Computed values

| crystal | symmetry | system | method | remark | result |
|---|---|---|---|---|---|
| TiW2 | Fd-3m, cubic | - | HISS | - | calculated band-gap energy 0.00 eV |
| ZrTi2Se6 | R-3, rhombohedral | (0001)-plane biaxial strain: +3% | HSE12s | - | calculated band-gap energy 0.57 eV |
| CdI2-type VI2 | P-3m1, trigonal | - | evGW0@r²SCAN | doubtful: the step to a band edge, which was taken from another method's bands, may not hold here | calculated band-gap energy 3.37 eV |
| La3SbBiAs | C2/c, monoclinic | at 1 GPa | DFT-PBEsol | without LO-TO splitting | highest-frequency Γ mode without LO–TO splitting 152 cm⁻¹ |
| O3-NaCoO2 | R-3m | - | SevenNet-0 (machine-learned potential) | - | atomic volume 9.6 Å^3/atom |
| ordered In1.5Al0.5S3 | R3, rhombohedral | - | DFT-r2SCAN | without LO-TO splitting | highest-frequency Γ mode without LO–TO splitting 356 cm⁻¹ |
| Cs2K2ZnBiP | R3m, rhombohedral | - | DFT-HSE06 | - | calculated band-gap energy 1.09 eV |
| ordered PbZnSe1.5Te0.5 | Pm, monoclinic | - | DFT-PBEsol | - | direction-averaged hole mass mh (harmonic mean) 0.684 m_0; arithmetic mean of the Voigt and Reuss shear moduli 17.92 GPa; E_VRH 47.29 GPa; Poisson's ratio νH in the Hill approximation 0.320; vL (polycrystal) 3.163 km s⁻¹ |
| NbPdZn2 | P4/mmm, tetragonal | - | DFT-r2SCAN | - | mean density of states in a window of roughly ±0.2 eV centred on EF 0.398 states/eV per atom; average electron speed at the Fermi level 5.448 10⁵ m/s; direction-averaged Drude plasma frequency 5.343 eV; intraband plasma frequency ωp (E ∥ ab) 5.564 eV; Drude plasma energy ħω_p along the c axis 4.870 eV; orientationally averaged ρλ figure of merit 11.68 10⁻¹⁶ Ω m² |
| Ta2AlC MAX phase | P63/mmc | -3% biaxial strain in the (11-20) plane, other dimensions held | DFT-HSE06 | - | minimum optical phonon frequency ω_min at the Γ point (imaginary modes negative) 74.24 cm⁻¹ |
| TaFeCoPb | F-43m | - | PET-OMat-S (machine-learned potential) | - | vL (polycrystal) 4.408 km s⁻¹; polycrystalline transverse sound velocity 2.231 km s⁻¹; Debye temperature from elastic constants 299.9 K |
| ordered Sn0.25Si0.25Ge0.5 | Pmc21, orthorhombic | - | DFT-r2SCAN | - | atomic volume 24.7 Å^3/atom |
| HfZr2NbN4 | Pmm2 | - | DFT-r2SCAN | - | a-axis lattice constant 3.115 Å; b lattice parameter 5.497 Å; lattice parameter c 5.407 Å; density ρ 9.144 g/cm^3; mean distance to the closest neighbouring atom 2.258 Å |
| TaNi | P4/mmm, tetragonal | - | DFT-HSE06 | - | ΔEf -0.07 eV/atom |
| RhSn2 | Fm-3m, cubic | - | DFT-r2SCAN | without LO-TO splitting | highest-frequency Γ mode without LO–TO splitting 162 cm⁻¹ |
| Cs5H3F2 | C2/m | - | PET-MAD-S 1.6 (machine-learned potential) | - | B0 14 GPa |
| LaScSe2 | P4/mmm, tetragonal | - | DFT-r2SCAN | - | mean density of states in a window of roughly ±0.2 eV centred on EF 0.731 states/eV per atom; average electron speed at the Fermi level 5.264 10⁵ m/s; direction-averaged Drude plasma frequency 5.151 eV; intraband plasma frequency ωp (E ∥ ab) 5.144 eV; Drude plasma energy ħω_p along the c axis 5.164 eV; orientationally averaged ρλ figure of merit 11.34 10⁻¹⁶ Ω m² |
| Cu4Sb | I4/m, tetragonal | - | MACE-MPA-0 (machine-learned potential) | - | B0 107 GPa |
| MgCd3SeS3 | Amm2 | - | DFT-HSE06 | - | maximum zone-centre vibrational frequency of the computational cell 305.0 cm⁻¹ |
| RbTlCuAuI4 | C2, monoclinic | +0.5% uniaxial deformation along [100] | DFT-r2SCAN | without LO-TO splitting | highest-frequency Γ mode without LO–TO splitting 242 cm⁻¹ |
| ScGa2AlN4 | P-42m | -0.8% biaxial strain in the (100) plane | PET-OMat-S (machine-learned potential) | - | E_strain 0.981 meV/atom; mean in-plane stress σ∥ (positive = tensile) -1.673 GPa |
| CrGa | P213, cubic | - | DFT-HSE06 | not the ground state; doubtful | minimum optical phonon frequency ω_min at the Γ point (imaginary modes negative) -211.6 cm⁻¹ |
| CaLa2SiO6 | R-3 | - | MACE-MPA-0 (machine-learned potential) | - | B0 140 GPa |
| Ta2WAl | P4/mmm, tetragonal | - | DFT-PBEsol | - | minimum optical phonon frequency ω_min at the Γ point (imaginary modes negative) 119.0 cm⁻¹; ab-plane electron-phonon resistivity at 300 K 21.15 micro-ohm cm; c-axis ρe-ph at 300 K 34.36 micro-ohm cm; λ 0.304; 300 K electron mean free path 6.993 nm |